Calculated properties

PBEsol predicts that Mn2Co2N (P4/mmm, no. 123) ((110) biaxial strain, ε = +1%) has an atomic volume of 10.2 Å3/atom.